{"compound": "yttrium-doped wurtzite Al0.67Sc0.33N (16.7% of cation sites)", "system": "(0001) film, biaxial strain ε = -1%, one Al24Sc16Y8N48 quasirandom cell, no domain walls", "method": "DFT (LDA)", "remark": "not checked against measurements", "piezoelectric constant e33 [C/m²]": 3.01, "piezoelectric constant e31 [C/m²]": -0.89, "piezoelectric constant e15 [C/m²]": -0.31, "piezoelectric constant e31,f of a clamped film [C/m²]": -3.44}